compound, symmetry, theory, result, experiment
Bi2SiTeO8, "P-1, no. 2", r²SCAN, volumetric mass density 8.29 g/cc; cohesive energy Ec 4.46 eV/atom, -
cadmium monoantimonide, "Fm-3m, no. 225", r2SCAN+rVV10, volumetric mass density 7.40 g/cc; E_hull (compound itself excluded from the hull) 161 meV atom⁻¹; cohesive energy Ec 1.97 eV/atom; density of states at the Fermi level 0.52 per eV per atom, "CdSb (orthorhombic, Pbca): density = 6.92 g/cm³"
MgCu4As2, R-3m, r²SCAN, volumetric mass density 6.87 g/cc; E_hull (compound itself excluded from the hull) 67 meV atom⁻¹; cohesive energy Ec 3.42 eV/atom; density of states at the Fermi level 0.21 per eV per atom, -
Sr2YSi6, I41/amd, r²SCAN, volumetric mass density 3.70 g/cc; E_hull (compound itself excluded from the hull) 36 meV atom⁻¹; cohesive energy Ec 4.43 eV/atom; density of states at the Fermi level 0.25 per eV per atom, -
CsTl4Cl5, "Cmmm, no. 65", PBE, volumetric mass density 5.46 g/cc; E_hull (compound itself excluded from the hull) 42 meV atom⁻¹; cohesive energy Ec 2.79 eV/atom, -
BaSr2Br6, "P-31m, no. 162", r2SCAN+rVV10, volumetric mass density 3.72 g/cc; E_hull (compound itself excluded from the hull) 84 meV atom⁻¹; cohesive energy Ec 4.05 eV/atom, -
Ta2Ni2SiP, Pmc21, PBE, volumetric mass density 11.23 g/cc; cohesive energy Ec 6.38 eV/atom; density of states at the Fermi level 0.48 per eV per atom, -
LaZrF7, "P2_1, no. 4", r2SCAN+rVV10, volumetric mass density 3.94 g/cc; E_hull (compound itself excluded from the hull) 67 meV atom⁻¹; cohesive energy Ec 6.05 eV/atom, -
MnVO3, "Cc, no. 9", PBE+U, volumetric mass density 4.75 g/cc, -
potassium digermanate, "P1, no. 1", r²SCAN, volumetric mass density 3.21 g/cc; cohesive energy Ec 4.47 eV/atom, -
Au2IBr, "C2/m, no. 12", r2SCAN+rVV10, volumetric mass density 8.29 g/cc; E_hull (compound itself excluded from the hull) 29 meV atom⁻¹; cohesive energy Ec 2.64 eV/atom, -
CsRbCu2Cl6, P2/c, r2SCAN+rVV10, volumetric mass density 3.62 g/cc; E_hull (compound itself excluded from the hull) 11 meV atom⁻¹; cohesive energy Ec 3.23 eV/atom, -
caesium hexafluorouranate(V), "R-3, no. 148", r²SCAN, volumetric mass density 5.23 g/cc; E_hull (compound itself excluded from the hull) -66 meV atom⁻¹; cohesive energy Ec 5.16 eV/atom, -
TlIn3Se4, "I422, no. 97", r²SCAN, volumetric mass density 6.28 g/cc; E_hull (compound itself excluded from the hull) 58 meV atom⁻¹; cohesive energy Ec 3.04 eV/atom, -
TiRh6B3, "P6_3mc, no. 186", r²SCAN, volumetric mass density 9.83 g/cc; E_hull (compound itself excluded from the hull) 47 meV atom⁻¹; cohesive energy Ec 6.10 eV/atom; density of states at the Fermi level 0.74 per eV per atom, -
Li3Ni3In2, "Pn-3m, no. 224", r²SCAN, volumetric mass density 6.45 g/cc; E_hull (compound itself excluded from the hull) 97 meV atom⁻¹; cohesive energy Ec 3.07 eV/atom; density of states at the Fermi level 0.48 per eV per atom, -